Calculated properties

| Formula | System | Theory | Remark | Result |
|---|---|---|---|---|
| amorphous Si3N4, surface groups: 4.3 NH2/nm² + 4.3 NH/nm² | reaction [C5H7O2]* + RuO4 → [C5H7O2]O2RuO2* at a full inhibitor layer of acetylacetone (enol) (bound by Hacac + NH2* → C5H7O2* + NH3; 3.4 per nm²), less one molecule per cell,, 1.16 nm² cell | r2SCAN+rVV10 | not checked against measurements; its edge-sharing tetrahedra may be unusually reactive; one patch of a glass that a learned potential made; the slab has a lower form | reaction energy from the separated reactants to the adsorbed products -1.77 eV |
| clean rhodium (111) surface | reaction OMe* → O* + CH3* (ligand's decomposition on a metal; following MeOH → OMe* + H), 0.99 nm² cell | RPBE//r2SCAN+rVV10 | not checked against measurements; its electronic state is in doubt; r2SCAN+rVV10's magnetism here may be an artefact | reaction energy ΔE 0.10 eV; E_rxn to the product, at the best site located -0.02 eV |
| reaction Co(iPr-amd)2* + O* → Co(iPr-amd)* + CH3CH(CH3)NC(CH3)(O)NCH(CH3)CH3* on Co(0001) | iPr-amd: N,N'-diisopropylacetamidinate | rev-vdW-DF2 | this method puts whole depositions too far uphill | ΔE_rxn (species adsorbed separately) 0.93 eV |
| the reaction Mo(CH2CHCH2)Cp(CO)2* + O* → Mo(CH2CHCH2)Cp(CO)* + CO2* on Mo(110) | - | rev-vdW-DF2 | this method puts whole depositions too far uphill | ΔE_rxn (species adsorbed separately) 1.46 eV |
| reaction Ir(EtCp)* → Ir(cyclo[C(CHCH3)CHCHCHCH])* + H* on Al/Ir-terminated IrAl(110) | - | rev-vdW-DF2 | this method puts whole depositions too far uphill | ΔE_rxn (species adsorbed separately) -0.14 eV |
| amorphous Al2O3 with 7.2×10¹⁴ OH/cm² | reaction MoCl5 → MoCl4* + Cl* at a full inhibitor layer of bis(dimethylamino)dimethylsilane (bound by SiMe2(NMe2)2 + H* → SiC4H12N* + C2H7N; 1.8 per nm²), less one molecule per cell,, 1.11 nm² cell | HSE06-D3(BJ)//r2SCAN+rVV10 | not checked against measurements; one patch of a glass that a learned potential made; the slab has a lower form | reaction energy from the separated reactants to the adsorbed products -1.76 eV |
| otherwise clean Si(001)-2×1, with its top two layers of Ge | reaction H* + H* → H2(g) (recombinative desorption) at the two atoms of one dimer (Ge-H and Ge-H), 2.36 nm² cell | r2SCAN+rVV10 | not checked against measurements; other bonds change too; the surface rearranged as it relaxed | E_rxn to fully separated products 1.21 eV; surface reaction energy excluding product desorption 1.13 eV; energy cost of desorbing the gaseous product from the surface 0.08 eV |
| splitting of surface-bound ZnF into adsorbed zinc and fluorine atoms on W(110) | - | rev-vdW-DF2 | this method puts whole depositions too far uphill | ΔE_rxn (species adsorbed separately) -0.27 eV |
| NHNH* → NHN* + H* on Hf/N-terminated HfN(100) | - | RPBE//rev-vdW-DF2 | not checked against measurements; the program warned about an electronic state | ΔE_rxn (species adsorbed separately) 0.28 eV |
| amorphous HfO2 with 6.7×10¹⁴ OH/cm² | reaction C5H7O2* + H2 → Hacac + H* at a full inhibitor layer of acetylacetone (enol) (bound by Hacac + OH* → C5H7O2* + H2O; 3.3 per nm²), 1.19 nm² cell | rev-vdW-DF2//r2SCAN+rVV10 | r2SCAN+rVV10 missed its lab check on layers' densities and losses; one patch of a glass that a learned potential made | reaction energy including product desorption, relative to the separated reactants 2.20 eV |
| α-cristobalite SiO2(101) with single silanols (one OH per surface Si) at 4.9 per nm² | reaction O-SiMe3* + OH → O-SiMe2(CH2)* + H2O (hydrogen abstraction by a radical; following O-H* + SiMe3(NMe2) → O-SiMe3* + HNMe2; the grafted Si is bonded to one O of the surface), 1.63 nm² cell | ωB97M-V//r2SCAN+rVV10 | not checked against measurements | E_rxn (separated products vs. separated reactants) -0.73 eV; reaction energy from separated reactants to adsorbed products, before desorption -0.84 eV; energy cost of desorbing the gaseous product from the surface 0.11 eV |
| the reaction CHOH* → COH* + H* on Ru(0001) | - | optB88-vdW//rev-vdW-DF2 | not checked against measurements | ΔE_rxn (species adsorbed separately) -0.84 eV |